When La$_{4}$O [P3m1] is calculated with DFT-r2SCAN, the crystal density is 6.32 g/cc, the cohesive energy of the solid is 4.91 eV per atom and the N(E$_{F}$) is 0.57 per eV per atom.